* ordered Zn0.25Cd0.75Te0.75S0.25 (space group #8): PBEsol (remark: doubtful) total (electronic + ionic) dielectric constant 11.9